First-principles data

optB88-vdW//rev-vdW-DF2 gives the reaction CH4* → CH3* + H* on Si-terminated tetragonal MoSi2(112) precovered with 6.5 CH3 per nm² (1.24 nm² cell) (remark: not checked against measurements; the surface itself rearranges; the layer rearranges into a higher form than its reference, and a lower one may exist; an adsorbed state may be short-lived; the layer has a lower arrangement that the search missed; may include a further rebuilding of the surface) a reaction energy (each species adsorbed separately) of 0.79 eV. HSE06-D3(BJ)//r2SCAN+rVV10 with a CCSD(T) cluster correction gives the reaction O-H* + O-SnI3* → (O)2SnI2* + HI (later ligand exchange; following O-H* + SnI4 → O-SnI3* + HI; the grafted Sn is bonded to one O of the surface) on a-SiO2 (4.1 OH/nm²) (1.45 nm² cell) (remark: not checked against measurements; one patch of a glass that a learned potential made) a reaction energy (to the separated products) of 1.48 eV, a reaction energy (to the adsorbed products, before desorption) of 1.04 eV and a desorption energy of the gaseous product of 0.44 eV. rev-vdW-DF2 on r2SCAN+rVV10 geometries predicts that the reaction Si-O + CH3OH → Si-OCH3 + H-O of one molecule with one Si-O bond in low-k organosilicate glass (SiCOH) with a 1:3 CH3:Si ratio (Si30C10O55H30 supercell) (lowest found in a search over such bonds) (remark: the same calculation in r2SCAN+rVV10 missed its lab check on reaction energies; the glass is a bond-switching model) has a reaction energy (from the free gas and the empty glass, negative if favourable) of -0.77 eV. r2SCAN+rVV10//rev-vdW-DF2 predicts that the reaction Al(CH3CH(CH2)CH3)2(acac)* → Al(CH3CH(CH2)CH3)2* + acac* on Al/Cu-terminated θ-CuAl2(101) (acac: acetylacetonate) (remark: this method puts whole depositions too far uphill) has a reaction energy (each species adsorbed separately) of 0.02 eV. r2SCAN+rVV10//rev-vdW-DF2 predicts that the surface reaction H2O2(ads) → 2 OH(ads) on Rh(111) with CO preadsorbed at a coverage of 9.9 nm⁻² (1.01 nm² cell) (remark: not checked against measurements; the slab's lower magnetic state isn't used) has a reaction energy (each species adsorbed separately) of -2.61 eV. ωB97M-V//r2SCAN+rVV10 predicts that the ligand transfer F* + HI → I* + HF, which hands I to a top Sc atom (originally bonded to 5 F) on ScF3(100) at its fivefold site (1.62 nm² cell) (remark: not checked against measurements) has a reaction energy (from the separated reactants to the separated products) of -0.05 eV, a reaction energy (from the separated reactants to the adsorbed products, before desorption) of -0.26 eV and a desorption energy of the gaseous product of 0.21 eV. RPBE//rev-vdW-DF2 predicts that the reaction CH3CH2OH* → CH2CH2OH* + H* on Ir(111) precovered with 1.9 (Cp) per nm² (1.61 nm² cell) (remark: not checked against measurements; the layer has a lower arrangement that the search missed) has a reaction energy (each species adsorbed separately) of 0.21 eV. optB88-vdW//rev-vdW-DF2 predicts that the reaction CH3CH2I* → CH3CHI* + H* on Ru(0001) precovered with 9.8 CO per nm² (1.02 nm² cell) (remark: not checked against measurements; an adsorbed state may be short-lived) has a reaction energy (each species adsorbed separately) of 0.86 eV. rev-vdW-DF2//r2SCAN+rVV10 predicts that the reaction O-Hf(NMe2)3* + OH → O-Hf(NMe2)2(OH)* + NMe2 (ligand's substitution by a radical; following O-H* + Hf(NMe2)4 → O-Hf(NMe2)3* + HNMe2; the grafted Hf is bonded to two O of the surface) on hydroxylated (-111) surface of monoclinic HfO2, bearing 2.3 terminal and 2.3 bridging OH groups per square nanometre (1.31 nm² cell) (remark: not checked against measurements) has a reaction energy (from the separated reactants to the separated products) of -1.94 eV. r2SCAN+rVV10//rev-vdW-DF2 predicts that the reaction cyclo[CH2CH2CH2CHCHCH]* → chd* + H* on Si/Ti-terminated Ti5Si3(0001) (chd: 1,3-cyclohexadiene) (remark: not checked against measurements; run without spin, with rev-vdW-DF2's change with spin added; the program warned about an electronic state) has a reaction energy (each species adsorbed separately) of -1.15 eV. rev-vdW-DF2 gives the reaction TiCpCl3* + SiCl3* → TiCpCl2* + SiCl4* on Si-terminated C49-TiSi2(021) (axes a < c < b) (remark: this method puts whole depositions too far uphill; an adsorbed state has a lower form, perhaps behind a barrier; the surface itself rearranges) a reaction energy (each species adsorbed separately) of -0.73 eV. r2SCAN+rVV10//rev-vdW-DF2 gives the reaction Hf(NH2)Cp2* → Hf(NH2)(Cp)* + (Cp)* on Hf/N-terminated HfN(100) (remark: this method puts whole depositions too far uphill) a reaction energy (each species adsorbed separately) of -0.48 eV. RPBE//rev-vdW-DF2 predicts that the surface dissociation step CH3C(C)C(CH)CH3* + * → CH3C(C)C(C)CH3* + H* on Al/Ru-terminated RuAl(110) (remark: not checked against measurements) has a reaction energy (each species adsorbed separately) of -0.37 eV. RPBE//rev-vdW-DF2 predicts that the reaction MoOBr3* → MoBr3* + O* on Si-terminated Mo5Si3(110) (remark: this method puts whole depositions too far uphill) has a reaction energy (each species adsorbed separately) of -1.19 eV. RPBE//rev-vdW-DF2 predicts that cyclo[CCCHCHCH]* → CHCHCCCH* on the Co/Si-terminated (110) surface of CoSi2 (remark: not checked against measurements; the surface itself rearranges) has a reaction energy (each species adsorbed separately) of 0.62 eV. r2SCAN+rVV10 predicts that the reaction B-C + HBr → B-Br + H-C of one molecule with one B-C bond in amorphous SiBCN (hydrogen content 8 at.%, cell composition Si28B24N54C8H10) (at one 1.72 Å bond picked for a low transition state, with the attacked B bonded to 1 N and 2 C, and the leaving C to 4 B at angles of 87°, 109° and 119° to the bond) (remark: this method missed its lab check on reaction energies; the glass is a bond-switching model; this glass's gap and easiest reactions may be those of defects; the molecule splits at another bond first) has a reaction energy (from the free gas and the empty glass, negative if favourable) of -0.97 eV.